Computed values

Task: estimate the r2SCAN+rVV10 result for Pnnm InS(100)/P21/m HfSe3(101), coincidence cell 2.
Answer: work of separation (WoS) 0.257 J/m², d_min (film–substrate) 2.65 angstrom and interfacial dipole energy -0.230 eV

Task: estimate the r2SCAN+rVV10 result for Ag(111) bonded to fluorite-structured BaF2(110) (remark: this method failed a lab check: a work of adhesion's change between two substrates).
Answer: interfacial cleavage energy 0.360 J/m², adhesion energy Wad (capped at twice the metal's surface energy) 0.365 J/m² and Young's contact angle 135 deg

Task: estimate the r2SCAN+rVV10 result for Pnma PtSi(011)/Im-3m K(110).
Answer: work of separation (WoS) 1.32 J/m², d_min (film–substrate) 3.24 angstrom and contact potential difference Φ(PtSi) − Φ(K) 2.57 eV

Q: What does r2SCAN+rVV10 give for Pm-3m HfIr3(100)/P4/mmm NbRu(101)?
A: The work of separation (WoS) is 5.65 J/m², the d_min (film–substrate) is 2.44 angstrom and the contact potential difference Φ(HfIr3) − Φ(NbRu) is 0.657 eV.